Computed values

transition-state theory on r2SCAN+rVV10 run on Cl adatom on Al(110) (remark: this method missed its lab check on barriers) finished: rate per path of hopping in the second easiest direction (25 °C) = 150000 s⁻¹, rate per path of hopping in the second easiest direction (100 °C) = 3.8e+06 s⁻¹, rate per path of hopping in the second easiest direction (250 °C) = 1.5e+08 s⁻¹, rate per path of hopping in the second easiest direction (400 °C) = 1.1e+09 s⁻¹